crystal  symmetry  system  method  remark  result
CuPSe  Pnma  -  r²SCAN+SOC  -  DOS within ~0.4 eV of EF 0.186 states/eV per atom
YbMn2Ge2  I4/mmm  neutral Yb vacancy, 25-atom cell  PBEsol  doubtful: the average over energy may be far from the value at the Fermi level itself, and can even change the other way  DOS within ~0.4 eV of EF 2.255 states/eV per atom; spin polarisation of the electronic states near the Fermi level -12.05 %
Pt2Pd4B  Fddd  -  optB88-vdW  -  DOS within ~0.4 eV of EF 0.983 states/eV per atom
IrSn2  Fm-3m  Co_Ir center, 1 out of 8  optB86b-vdW  -  DOS within ~0.4 eV of EF 0.471 states/eV per atom
Ir4NiPd4  Imm2  -  r²SCAN+rVV10  -  DOS within ~0.4 eV of EF 1.367 states/eV per atom; enthalpy of mixing ΔH_mix from the I4/mmm end members Ir4Ni5 and Ir4Pd5 16.91 meV/atom
cubic Nb3Sn  -  -  r2SCAN  -  DOS within ~0.4 eV of EF 1.105 states/eV per atom
BaPd6Ge4  P-6m2  In_Ge center (9-fold site), 1 out of 12  PBEsol+SOC  -  DOS within ~0.4 eV of EF 0.427 states/eV per atom
MnFe2Ni2  R-3m  Cu_Fe center, 1 out of 14  HSE06  -  DOS within ~0.4 eV of EF 0.267 states/eV per atom; spin polarisation of the electronic states near the Fermi level -8.94 %; net spin magnetization integrated over the cell 79.54 μ_B; max. atomic spin moment ms 4.026 μ_B
Nb4AsP3  Cm  As_P^0 center (site 5 of 6), 32-atom simulation cell  PBEsol  -  DOS within ~0.4 eV of EF 0.272 states/eV per atom
ScZr4N4  I4/m  In substituting for Sc, 1 in 4  HSE06  -  DOS within ~0.4 eV of EF 0.316 states/eV per atom
RhPd3Te6  R3  Se_Te center (site 2 of 2), 1 out of 18  MS-PBEl  -  DOS within ~0.4 eV of EF 0.528 states/eV per atom
BaIrRhB2  I-4m2  P_B center, 1 out of 10  PBEsol  -  DOS within ~0.4 eV of EF 0.296 states/eV per atom
Rh2AsSb  P2_1/c  -  rev-vdW-DF2  -  DOS within ~0.4 eV of EF 0.543 states/eV per atom
HfMoN  P4/nmm  -  vdW-DF-cx  -  DOS within ~0.4 eV of EF 0.415 states/eV per atom
RuPtGa2  P4/mmm  Ru_Ga^0 center, 32-atom simulation cell  TASK  doubtful: the average over energy may be far from the value at the Fermi level itself, and can even change the other way  DOS within ~0.4 eV of EF 0.389 states/eV per atom
TaNb2WS8  R3m  Vac_S^0 center (site 6 of 8), 36-atom simulation cell  r²SCAN+SOC  -  DOS within ~0.4 eV of EF 0.463 states/eV per atom
Sr2Au4InSi3  P-4m2  neutral Si vacancy (4-fold site), 30-atom cell  optPBE-vdW  -  DOS within ~0.4 eV of EF 0.449 states/eV per atom
Hf6NbC7  R-3m  Vac_Hf^0 center (site 3 of 3), 42-atom simulation cell  HSE06  -  DOS within ~0.4 eV of EF 0.268 states/eV per atom
V6TeSe  Pm-3  -  r²SCAN-L  -  DOS within ~0.4 eV of EF 0.659 states/eV per atom
Sr3Ag9Zn2  Immm  Ca_Sr center (16-fold site), doped with 11.1% calcium  r²SCAN+SOC  -  DOS within ~0.4 eV of EF 0.367 states/eV per atom
V3Mo5  P4/mmm  -  r²SCAN+SOC  -  DOS within ~0.4 eV of EF 0.593 states/eV per atom
Zr3GeN  Cmcm  Mo_Zr center (14-fold site), 1 out of 18  HSE06  -  DOS within ~0.4 eV of EF 0.335 states/eV per atom
Hf8InGaAl2N4  Imm2  -  r2SCAN  -  DOS within ~0.4 eV of EF 0.316 states/eV per atom; enthalpy of mixing ΔH_mix from the P-6m2 end members Hf4GaAlN2 and Hf4InAlN2 7.622 meV/atom
Co5Pt7  Cm  -  r²SCAN+rVV10  -  DOS within ~0.4 eV of EF 0.756 states/eV per atom; spin polarisation of the electronic states near the Fermi level -44.22 %; max. atomic spin moment ms 2.245 μ_B